Simulation summary

formula & system & theory & remark & result \\
\hline
a-In-Zn-O (In:Zn = 2:1) containing an F_i defect & fluoride site at q = -1, bond lengths F–In 2.10 and 2.47 Å, F–Zn 2.22 Å, E$_F$ at the CBM, referenced to ½F$_2$ & HSE06 (relaxed in HSE06) & a learned potential made the glass; not checked against measurements; one site in one model; includes a lasting rearrangement of the glass & E$_f$ (q = -1) -2.78 eV \\
Mo(111) with adsorbed Mo(CH$_3$NCH$_2$) & - & rev-vdW-DF2 & this method missed its lab check & E$_{form}$ using solid Mo and CH$_4$, NH$_3$ and H$_2$ gases as references 1.05 eV \\
Rh(111) with adsorbed CH$_3$C(C)C & - & optB88-vdW//rev-vdW-DF2 & the same calculation in rev-vdW-DF2 missed its lab check & E$_f$ (vs. CH$_4$(g), H$_2$(g)) 4.28 eV \\
HCO on a tetragonal MoSi$_2$(110) surface terminated by both Mo and Si atoms & - & r2SCAN+rVV10//rev-vdW-DF2 & the same calculation in rev-vdW-DF2 missed its lab check & reaction energy to form it from the gases CH$_4$, H$_2$O and H$_2$ 0.77 eV \\
Ru(0001) with adsorbed RuO(CH$_3$)F$_3$ & - & rev-vdW-DF2 & this method missed its lab check & formation energy referenced to solid Ru and gas-phase CH$_4$, HF, H$_2$O and H$_2$ 0.55 eV \\
O_i in a-InGaZnO$_4$ (quench rate 3 K/ps) & at a site where it rests at charge 0 as a peroxide ion, with O bonded to Ga at 1.98 Å, In at 2.39 Å, In at 2.48 Å, and O bonded to Zn at 2.09 Å, Zn at 2.12 Å, Ga at 2.13 Å, Fermi level at the conduction band minimum, against ½O2 & DFT (r2SCAN) & a learned potential made the glass; not checked against measurements, and a related check on crystals missed; one site in one model; includes a lasting rearrangement of the glass & E$_f$ (q = -2) -0.53 eV \\
SiH$_3$ adspecies on the Si termination of CoSi$_2$(111) & - & RPBE//rev-vdW-DF2 & the same calculation in rev-vdW-DF2 missed its lab check & E$_f$ (vs. SiH$_4$(g), H$_2$(g)) -0.46 eV \\
cyclo[CCHCH(O)CHCHCH] adsorbed on Ir(211) & - & r2SCAN+rVV10//rev-vdW-DF2 & the same calculation in rev-vdW-DF2 missed its lab check & reaction energy to form it from the gases H$_2$O, CH$_4$ and H$_2$ 6.21 eV \\